When the reaction O-H* + SiMe(OMe)3 → O-SiMe(OMe)2* + MeOH (first ligand exchange) on a-SiO2 surface with an areal OH density of 4.1 × 10¹⁴ cm⁻² (A_cell = 1.45 nm²) is calculated with HSE06-D3(BJ)//r2SCAN+rVV10 (remark: one patch of a glass that a learned potential made), the theoretical initial band gap Eg of the thin slab with its surface states is 7.32 eV, the top of the slab's occupied states referenced to vacuum before the step is -9.10 eV, the E_LUMO of the slab vs. vacuum (before the step) is -1.78 eV, the theoretical thin-slab band gap with surface states for the activated complex is 6.26 eV, the theoretical HOMO–LUMO gap of the thin slab after reaction (including surface states, any gaseous by-product removed) is 6.80 eV and the E_HOMO − E_vac of the slab after the reaction step with any gaseous product removed is -8.23 eV. When the etch step (*C)3SiH + O(g) → (*C)3Si• + OH(g) (O• taking H) on SiC (4H polytype, (0001) surface, each top Si singly H-terminated) (A_cell = 0.98 nm²) is calculated with HSE06-D3(BJ)//r2SCAN+rVV10 (remark: on the hexagonally stacked one of this polytype's two terraces), the theoretical energy gap Eg of the thin slab with its surface states prior to the reaction is 3.44 eV, the highest occupied orbital energy of the initial slab on the absolute vacuum scale is -6.51 eV and the energy of the lowest unoccupied state of the initial slab, referenced to vacuum is -3.07 eV. When the etch step (*Si)2(*SiH)SiH + F2(g) → (*Si)(*SiH)SiHF + *SiF (F2 breaking the Si-Si back bond; biaxially strained by +2%) on Si(100)-(2×1), with one H on each dimer atom (1.23 nm² cell) is calculated with HSE06-D3(BJ)//r2SCAN+rVV10 (remark: its k-points omit Γ, so the gap may be too wide), the theoretical energy gap Eg of the thin slab with its surface states prior to the reaction is 2.08 eV, the highest occupied orbital energy of the initial slab on the absolute vacuum scale is -5.68 eV, the energy of the lowest unoccupied state of the initial slab, referenced to vacuum is -3.60 eV, the theoretical HOMO–LUMO gap of the thin slab after the step (including surface states, any gaseous product removed) is 2.23 eV, the vacuum-referenced energy of the slab's highest occupied state after reaction and desorption of any volatile product is -5.98 eV and the bottom of the slab's unoccupied states relative to vacuum at the end of the step, with any evolved gas removed is -3.75 eV. We ran HSE06-D3(BJ)//r2SCAN+rVV10 on the etch step HF(g) → F (on 2 In) + H (on 1 O) (HF splitting its H-F bond, starting over In and O) on pristine bixbyite In2O3(111) (A_cell = 1.78 nm²) and found that its theoretical energy gap Eg of the thin slab with its surface states prior to the reaction is 2.35 eV, its highest occupied orbital energy of the initial slab on the absolute vacuum scale is -7.21 eV, its energy of the lowest unoccupied state of the initial slab, referenced to vacuum is -4.86 eV and its theoretical E_gap (thin slab, incl. surface states, products adsorbed) is 2.37 eV. When the etch step (*N)3Si(NH2) + HF(g) + HF(g) → (*N)2SiF(NH2) + *NH + HF(g) (HF breaking the Si-N back bond, with a second HF as the proton's relay) on amorphous Si3N4 substrate covered with NH2 at 4.3 per nm² and NH at 4.3 per nm² (initial d(Si-N) = 1.72, 1.75, 1.77, 1.77 Å at the reacting Si, 1.77 Å bond broken, cell area 1.16 nm²) is calculated with HSE06-D3(BJ)//r2SCAN+rVV10 (remark: one patch of a glass that a learned potential made; one site of one small amorphous model; the surface is metastable, as it has a lower form), the theoretical energy gap Eg of the thin slab with its surface states prior to the reaction is 4.34 eV, the highest occupied orbital energy of the initial slab on the absolute vacuum scale is -5.17 eV and the energy of the lowest unoccupied state of the initial slab, referenced to vacuum is -0.83 eV. When the etch step (*Ge)2GeF2 + F2(g) → (*Ge)GeF3 + *GeF (F2 breaking the Ge-Ge back bond; once the site has reacted with 1 HF) on H-terminated Ge(100)-(2×1) (one H per dimer atom) (A_cell = 1.28 nm²) is calculated with r2SCAN+rVV10 (remark: its k-points omit Γ, so the gap may be too wide), the theoretical energy gap Eg of the thin slab with its surface states prior to the reaction is 1.46 eV and the theoretical HOMO–LUMO gap of the thin slab after the step (including surface states, any gaseous product removed) is 1.52 eV. When the etch step (*Ge)2(*GeCl)SiCl → the surface without it + SiCl2(g) (SiCl2 leaving, with its neighbour's Cl) on (2×1) Si0.5Ge0.5(100) with one chlorine atom chemisorbed on each atom of the surface dimers (at the Si that starts bonded to Cl at 2.04, Ge at 2.38, Ge at 2.39 and Ge at 2.46 Å, whose 2.39 Å bond breaks, whose 2.38 Å bond breaks, whose 2.46 Å bond breaks, 1.22 nm² cell) is calculated with HSE06-D3(BJ)//r2SCAN+rVV10 (remark: its k-points omit Γ, so the gap may be too wide; one random arrangement of the alloy), the theoretical energy gap Eg of the thin slab with its surface states prior to the reaction is 1.89 eV, the highest occupied orbital energy of the initial slab on the absolute vacuum scale is -6.59 eV and the energy of the lowest unoccupied state of the initial slab, referenced to vacuum is -4.70 eV. When the etch step *OH + *OH → *O + H2O(g) (H2O forming from OH and a neighbouring OH; once the site has reacted with 2 HCl) on MgO(100) (clean surface) (A_cell = 1.41 nm²) is calculated with HSE06-D3(BJ)//r2SCAN+rVV10 (remark: the initial surface may have a lower form), the theoretical energy gap Eg of the thin slab with its surface states prior to the reaction is 4.57 eV, the highest occupied orbital energy of the initial slab on the absolute vacuum scale is -7.38 eV and the energy of the lowest unoccupied state of the initial slab, referenced to vacuum is -2.80 eV. We ran HSE06-D3(BJ)//r2SCAN+rVV10 on the etch step *Zr + *OH + HCl(g) → *Zr-Cl + H2O(g) (HCl turning OH into H2O) on hydroxylated monoclinic ZrO2(001), with 7.5 bridging OH per nm² (1.07 nm² cell) and found that its theoretical energy gap Eg of the thin slab with its surface states prior to the reaction is 5.52 eV, its highest occupied orbital energy of the initial slab on the absolute vacuum scale is -7.86 eV, its energy of the lowest unoccupied state of the initial slab, referenced to vacuum is -2.35 eV, its theoretical HOMO–LUMO gap of the thin slab after the step (including surface states, any gaseous product removed) is 4.80 eV, its vacuum-referenced energy of the slab's highest occupied state after reaction and desorption of any volatile product is -7.65 eV and its bottom of the slab's unoccupied states relative to vacuum at the end of the step, with any evolved gas removed is -2.86 eV. We ran HSE06-D3(BJ)//r2SCAN+rVV10 on the etch step HBr(g) → Br (on 1 Al) + H (on 1 O) (HBr splitting its H-Br bond, starting over Al and O) on amorphous Al2O3 (bare surface) (A_cell = 1.11 nm²) (remark: one patch of a glass that a learned potential made) and found that its theoretical energy gap Eg of the thin slab with its surface states prior to the reaction is 5.36 eV, its highest occupied orbital energy of the initial slab on the absolute vacuum scale is -8.05 eV, its energy of the lowest unoccupied state of the initial slab, referenced to vacuum is -2.69 eV and its theoretical E_gap (thin slab, incl. surface states, products adsorbed) is 4.84 eV. We ran r2SCAN+rVV10 on a neutral Sn atom on Si's site in H-covered Si(001)-2×1, strained by −1.5% in its plane (2.29 nm² cell) (remark: its k-points omit Γ, so the gap may be too wide) and found that its theoretical gap of the thin slab with its surface states (with Sn in the fourth atomic layer (between the dimer rows)) is 1.28 eV and its theoretical gap of the thin slab with its surface states (with Sn in the fourth atomic layer (under a dimer row)) is 1.28 eV. We ran HSE06-D3(BJ)//r2SCAN+rVV10 on a neutral Sn atom on Si's site in clean Si(001)-2×1, with its top layer of P (2.36 nm² cell) (remark: its k-points omit Γ, so the gap may be too wide) and found that its theoretical gap of the thin slab with its surface states (with Sn in the fourth atomic layer (between the dimer rows)) is 1.61 eV, its highest occupied level of the slab (with Sn in the fourth atomic layer (between the dimer rows), relative to vacuum) is -6.05 eV, its lowest unoccupied level of the slab (with Sn in the fourth atomic layer (between the dimer rows), relative to vacuum) is -4.44 eV, its theoretical gap of the thin slab with its surface states (with Sn in the fourth atomic layer (under a dimer row)) is 1.62 eV, its highest occupied level of the slab (with Sn in the fourth atomic layer (under a dimer row), relative to vacuum) is -6.08 eV and its lowest unoccupied level of the slab (with Sn in the fourth atomic layer (under a dimer row), relative to vacuum) is -4.46 eV. We ran HSE06-D3(BJ)//r2SCAN+rVV10 on the etch step *Al + *NH2 + HF(g) → *Al-F + NH3(g) (HF turning NH2 into NH3) on AlN(10-10) surface with one NH2 on every surface Al atom and one H on every surface N atom (A_cell = 0.93 nm²) (remark: the saddle covers only a later part of the step) and found that its theoretical electronic band gap of the thin slab in the transition structure, with surface states included is 4.74 eV.